silicon-I, interstitial zirconium atom, charge +1, spin 3/2, about Td symmetry, nucleus: Si with 4 Si at 2.32 to 2.35 Å, 4.84 Å from the atom with the most spin, mean of 4 alike by HSE06 => spin density integrated over the atom's Voronoi cell 0.016 electrons, atomic s spin population ρs (PAW sphere) 0.003 electrons, Np↑ − Np↓ in the atom's PAW sphere 0.001 electrons, integrated d spin density inside the atomic PAW sphere 0.002 electrons
ferroelectric orthorhombic hafnium oxide, nitrogen replacing oxygen paired with an oxygen-site vacancy, charge 0, spin 1/2, on the O site with 3 Hf at a mean 2.10 Å and the O site with 4 Hf at a mean 2.18 Å, about C1 symmetry, nucleus: Hf with 5 O at 2.03 to 2.24 Å and 1 N at 2.07 Å, 3.94 Å from the atom with the most spin by PBEsol on HSE06 geometries (remark: the electron may be partly the host's own) => spin density integrated over the atom's Voronoi cell 0.133 electrons
4H-silicon carbide (space group P6₃mc, No. 186), native carbon interstitial paired with an interstitial nitrogen atom, 4H polytype, charge 0, spin 1/2, about C1 symmetry, nucleus: Si with 4 C at 1.84 to 1.89 Å, 2.75 Å from the atom with the most spin by PBEsol on HSE06 geometries (remark: this charge is never the stable one) => spin density integrated over the atom's Voronoi cell 0.041 electrons